Calculated properties

Within r2SCAN, orthorhombic Ga4TaZr (Pmma, orthorhombic) is found to have a density of 9.09 g/cm3, an atomisation energy per atom of 4.56 eV atom⁻¹ and a D(E_F) of 0.32 per eV per atom. orthorhombic Nd2Sr2O5 (Cmcm, orthorhombic) was studied in r2SCAN, where its density equals 5.96 g/cm3 and its ΔE vs. competing phases equals 44 meV atom⁻¹. Within r2SCAN, Mg2TeSe (I-42d) is found to have a density of 3.55 g/cm3, a ΔE vs. competing phases of 14 meV atom⁻¹ and an atomisation energy per atom of 3.31 eV atom⁻¹. Within r2SCANh, Zn15PbSn8Si8P32 (P-4) is found to have a density of 4.14 g/cm3. Within r2SCAN+rVV10, SiTe2 (I-43m) (no spin) is found to have a density of 3.76 g/cm3 and an atomisation energy per atom of 3.29 eV atom⁻¹. In experiments on SiTe2 (phase not stated), the density is 4.39 g/cm³. orthorhombic Cr8Sr5KP8 (Amm2, orthorhombic) was studied in r2SCAN+rVV10, where its density equals 3.92 g/cm3, its ΔE vs. competing phases equals 16 meV atom⁻¹, its atomisation energy per atom equals 3.89 eV atom⁻¹ and its D(E_F) equals 0.37 per eV per atom. Within r2SCAN, tetragonal Sc13N15 (P4/nmm, tetragonal) is found to have a density of 3.96 g/cm3, a ΔE vs. competing phases of 25 meV atom⁻¹ and an atomisation energy per atom of 6.44 eV atom⁻¹. Within r2SCAN, trigonal Zr5Cd2B8Bi (P3m1, trigonal) is found to have a density of 7.33 g/cm3, an atomisation energy per atom of 5.95 eV atom⁻¹ and a D(E_F) of 0.251 per eV per atom. rhombohedral BiPt2Sb3 (R-3, rhombohedral) was studied in r2SCAN, where its density equals 11.29 g/cm3, its ΔE vs. competing phases equals 19 meV atom⁻¹, its atomisation energy per atom equals 3.99 eV atom⁻¹ and its D(E_F) equals 0.14 per eV per atom. trigonal Mo7Al3N12 (P312, trigonal) was studied in r2SCAN, where its density equals 6.98 g/cm3, its ΔE vs. competing phases equals 74 meV atom⁻¹ and its atomisation energy per atom equals 5.70 eV atom⁻¹. trigonal Mg2Bi3Br4 (P3, trigonal) was studied in r2SCAN+rVV10, where its density equals 5.82 g/cm3, its ΔE vs. competing phases equals 35 meV atom⁻¹ and its atomisation energy per atom equals 3.02 eV atom⁻¹. Within r2SCAN+rVV10, orthorhombic Cu8YCa9O16Cl4 (Cmmm, orthorhombic) is found to have a density of 4.54 g/cm3, a ΔE vs. competing phases of 15 meV atom⁻¹, an atomisation energy per atom of 5.09 eV atom⁻¹ and a D(E_F) of 0.09 per eV per atom. Within r2SCAN+U, monoclinic TiAlO3 (C2, monoclinic) is found to have a density of 3.79 g/cm3. Within r2SCAN, rhombohedral HfBe4N4 (R3m, rhombohedral) is found to have a density of 5.90 g/cm3, a ΔE vs. competing phases of 164 meV atom⁻¹ and an atomisation energy per atom of 5.75 eV atom⁻¹. Within r2SCAN, trigonal Cu2Pt7 (P-31m, trigonal) is found to have a density of 18.90 g/cm3, a ΔE vs. competing phases of 25 meV atom⁻¹, an atomisation energy per atom of 5.39 eV atom⁻¹ and a D(E_F) of 0.91 per eV per atom. hexagonal V26RhN27 (P-6m2, hexagonal) was studied in r2SCAN, where its density equals 6.49 g/cm3, its ΔE vs. competing phases equals 39 meV atom⁻¹, its atomisation energy per atom equals 6.00 eV atom⁻¹ and its D(E_F) equals 0.13 per eV per atom. Within r2SCAN, tetragonal AlPdO4 (I41md, tetragonal) is found to have a density of 5.60 g/cm3, a ΔE vs. competing phases of 101 meV atom⁻¹, an atomisation energy per atom of 4.68 eV atom⁻¹ and a D(E_F) of 0.13 per eV per atom. orthorhombic Ir3Ni3B5 (Cmcm, orthorhombic) was studied in r2SCAN, where its density equals 12.72 g/cm3, its ΔE vs. competing phases equals 113 meV atom⁻¹, its atomisation energy per atom equals 6.18 eV atom⁻¹ and its D(E_F) equals 0.36 per eV per atom. HgCd2ZnO4 (P1) was studied in r2SCAN, where its density equals 8.62 g/cm3, its ΔE vs. competing phases equals 66 meV atom⁻¹ and its atomisation energy per atom equals 3.01 eV atom⁻¹. Mg38GeO40 (P2/m) was studied in HSE06, where its density equals 3.67 g/cm3 and its ΔE vs. competing phases equals 18 meV atom⁻¹. rhombohedral Ba2CdP2O8 (R-3m, rhombohedral) was studied in r2SCAN, where its density equals 5.41 g/cm3 and its atomisation energy per atom equals 5.38 eV atom⁻¹. monoclinic IrSnTe (P21/c, monoclinic) was studied in r2SCAN+rVV10, where its density equals 10.79 g/cm3, its ΔE vs. competing phases equals -8 meV atom⁻¹ and its atomisation energy per atom equals 4.93 eV atom⁻¹. Within r2SCAN, monoclinic AlScO3 (C2/m, monoclinic) is found to have a density of 3.55 g/cm3, a ΔE vs. competing phases of 30 meV atom⁻¹ and an atomisation energy per atom of 6.78 eV atom⁻¹. Experiment gives AlScO3 (perovskite, Pnma) a density of 4.28 g/cm³. NaFe6Co8Sb2 (P4/mmm) was studied in r2SCAN, where its density equals 7.37 g/cm3, its ΔE vs. competing phases equals 77 meV atom⁻¹, its atomisation energy per atom equals 4.38 eV atom⁻¹ and its D(E_F) equals 0.27 per eV per atom. cubic K4Ge3Si20 (Pm-3n, cubic) was studied in r2SCAN, where its density equals 2.80 g/cm3, its ΔE vs. competing phases equals 41 meV atom⁻¹, its atomisation energy per atom equals 4.05 eV atom⁻¹ and its D(E_F) equals 0.35 per eV per atom. hexagonal CrNb14B30 (P6/mmm, hexagonal) (spin-unpolarized) was studied in r2SCAN, where its density equals 6.78 g/cm3, its atomisation energy per atom equals 6.92 eV atom⁻¹ and its D(E_F) equals 0.376 per eV per atom. Within r2SCAN, KMg3Pd(AsO4)3 (C2/c) is found to have a density of 4.32 g/cm3, a ΔE vs. competing phases of -16 meV atom⁻¹ and an atomisation energy per atom of 4.59 eV atom⁻¹. tetragonal Ta2La3LiO8F4 (I41/a, tetragonal) was studied in r2SCAN, where its density equals 6.48 g/cm3, its ΔE vs. competing phases equals 31 meV atom⁻¹ and its atomisation energy per atom equals 6.76 eV atom⁻¹. Within r2SCAN+rVV10, tetragonal ordered HgSe0.5S0.5 (P-4m2, tetragonal) is found to have a density of 7.80 g/cm3, a ΔE vs. competing phases of 38 meV atom⁻¹, an atomisation energy per atom of 2.03 eV atom⁻¹ and a D(E_F) of 0.01 per eV per atom. Within r2SCAN, tetragonal Hg7TiMg8 (I4/mmm, tetragonal) is found to have a density of 8.33 g/cm3, a ΔE vs. competing phases of 30 meV atom⁻¹, an atomisation energy per atom of 1.54 eV atom⁻¹ and a D(E_F) of 0.34 per eV per atom. Within r2SCAN, hexagonal LiBC (P-6m2, hexagonal) is found to have a density of 2.15 g/cm3, a ΔE vs. competing phases of 18 meV atom⁻¹, an atomisation energy per atom of 5.56 eV atom⁻¹ and a D(E_F) of 0.04 per eV per atom. Within r2SCAN, hexagonal GaCo3Lu2 (P63/mmc, hexagonal) is found to have a density of 10.59 g/cm3, a ΔE vs. competing phases of -9 meV atom⁻¹, an atomisation energy per atom of 4.63 eV atom⁻¹ and a D(E_F) of 0.57 per eV per atom.